Simulation summary

Q: What does PBEsol give for the point defect O_i (q = 0) in NbSi2 (P3_212, No. 153) (27-atom cell, Nb-rich)?
A: The defect formation energy is -0.38 eV.